Simulation summary

MgZnCdSe₂Te in Cmc2₁
functional: r2SCAN
mh* (harmonic average over directions): 0.354 m0
energy relative to the composition-weighted average of MgZn₂Se₂Te and MgCd₂Se₂Te in their Cmc21 forms: -6.965 meV/atom

MgCdZn₃Te₅ in Cm
functional: WC
mh* (harmonic average over directions): 0.217 m0

Be₃HgZn₂Te₆ in Cm
functional: r2SCAN
mh* (harmonic average over directions): 0.469 m0

La₄Cu₄S₇O in R3m
functional: PBEsol
remark: doubtful
mh* (harmonic average over directions): 1.972 m0

MgAg₂SiS₄ in Fmm2
functional: LDA
remark: doubtful
mh* (harmonic average over directions): 0.622 m0

Mg₂CuInS₄ in I4̄2m
functional: r2SCAN+D4
remark: doubtful
mh* (harmonic average over directions): 0.895 m0

Sr₂ScBiO₆ in R3̄
functional: PBEsol
remark: doubtful
mh* (harmonic average over directions): 2.647 m0

Li₂RaSiS₄ in I4̄2m
functional: r2SCAN
mh* (harmonic average over directions): 1.111 m0

KCuSi₂ in P4/mmm
functional: r2SCAN
mh* (harmonic average over directions): 0.586 m0

NaAgIn₂Te₄ in I4̄2m
functional: LDA
remark: doubtful: the gap is so narrow that the bands may be inverted
mh* (harmonic average over directions): 0.136 m0

At₂Br in C2, nanosheet, N = 4 layers
functional: rVV10
mh* (harmonic average over directions): 0.943 m0

MgAgCl3 in R-3
functional: LDA
remark: doubtful
mh* (harmonic average over directions): 2.019 m0

YBi₃O₄Se₂ in Amm2
functional: SG4
mh* (harmonic average over directions): 0.513 m0
energy relative to the composition-weighted average of Bi₂O₂Se and Y₂O₂Se in their I4/mmm forms: 6.733 meV/atom

HBiSe₂O₆ in Cmc2₁
functional: PBEsol+D3(BJ)
mh* (harmonic average over directions): 1.931 m0

Na2Pb2S3 in C2/m
functional: SCAN+rVV10
mh* (harmonic average over directions): 0.443 m0

yttrium monoaluminate in Imma
functional: PBEsol
mh* (harmonic average over directions): 0.984 m0

In₄SbP₃ in P4̄3m
functional: r2SCAN
mh* (harmonic average over directions): 0.091 m0
Voigt–Reuss–Hill shear modulus: 30.47 GPa
Hill Young's modulus EH: 78.31 GPa
energy relative to the composition-weighted average of InP and InSb in their F4̄3m forms: 45.67 meV/atom
isotropic Poisson ratio (VRH): 0.285
Vickers hardness (empirical model): 4.600 GPa

HfZrTi₂S₈ in C2/m, nanosheet, N = 2 layers
functional: rVV10
mh* (harmonic average over directions): 0.240 m0

In₄Nb₂VPO₁₆ in Imm2
functional: r2SCAN
remark: doubtful
mh* (harmonic average over directions): 2.531 m0

CuAgCdSiS2Te2 in C2
functional: r2SCAN
mh* (harmonic average over directions): 0.516 m0
energy relative to the composition-weighted average of Cu₂CdSiS₂Te₂ and Ag₂CdSiS₂Te₂ in their Fmm2 forms: -1.562 meV/atom

Bi₄SeS₂Te₃ in Pm
functional: r2SCAN+D3(BJ)
mh* (harmonic average over directions): 0.431 m0
energy relative to the composition-weighted average of Bi₄Se₃Te₃ and Bi₄S₃Te₃ in their R3m forms: 0.501 meV/atom

NiSiSe in Pca2₁
functional: r2SCAN+rVV10
remark: doubtful: the gap is so narrow that the bands may be inverted
mh* (harmonic average over directions): 0.367 m0

MgCd₂STeSe in C2/c
functional: TASK
remark: doubtful
mh* (harmonic average over directions): 0.432 m0

LiBaBi in P6₃/mmc
functional: r2SCAN
mh* (harmonic average over directions): 0.202 m0

Bi₂AlGaO₆ in Pcc2
functional: r2SCAN
mh* (harmonic average over directions): 1.266 m0
energy relative to the composition-weighted average of BiGaO₃ and BiAlO₃ in their Pcca forms: 2.653 meV/atom

CuAgTlAlS₄ in I4̄
functional: r2SCAN
mh* (harmonic average over directions): 0.388 m0
Voigt–Reuss–Hill shear modulus: 22.18 GPa
Hill Young's modulus EH: 59.92 GPa
elastic stiffness constant C11: 86.59 GPa
elastic stiffness constant C12: 59.05 GPa
elastic stiffness constant C13: 57.90 GPa

In₂SSe₂ in C2/m, nanosheet, 1-layer-thick film
functional: LDA
mh* (harmonic average over directions): 0.315 m0

ZrSn₃O₈ in Immm
functional: PBEsol
mh* (harmonic average over directions): 1.590 m0
energy relative to the composition-weighted average of SnO₂ and ZrO₂ in their P42/mnm forms: 21.20 meV/atom

Pb₄CdS₂Se₃ in Cm
functional: PBEsol
mh* (harmonic average over directions): 0.214 m0

BaSr₄Ta₄O₁₅ in P3m1
functional: r2SCAN
mh* (harmonic average over directions): 1.530 m0

KNa₂P in Fm3̄m
functional: r2SCAN
mh* (harmonic average over directions): 0.428 m0

NaLiInGaS₄ in I4̄
functional: HSEsol
mh* (harmonic average over directions): 0.897 m0